DFT results

r2SCANh gives Cu18In9Ga8IrO36 (P-3m1) an atomic volume of 12.2 A^3/atom.
band alignment in G0W0 (on r2SCAN's bands) predicts that a (100)-oriented LiZnSnSbO6 surface (Pnn2) has an IP (G0W0) of 7.45 eV and a depth of the G0W0 conduction band minimum below the vacuum level at the most stable surface of 2.85 eV.
r2SCAN gives Fe5Co2Ga (P4/mmm) a heat of formation of -0.10 eV per atom.
r2SCAN+U gives Mg3W2O10 (P42/mnm) a shear elastic modulus of 74 GPa and a Young modulus of 192 GPa.
r2SCAN predicts that the (001) surface of Ni6Au11Ge7 (P21) (no spin) has a surface energy γ of 0.73 J m-2.
r2SCAN+rVV10 predicts that the (110) surface of BaGeN2 (I-42d) has a VBM depth below vacuum of 3.61 eV.
r2SCAN+rVV10 gives Al4O3 (Pmc21) a net magnetization of 0.00 μB/atom.
r2SCAN gives GeAs (R-3m) a heat of formation of 0.07 eV per atom.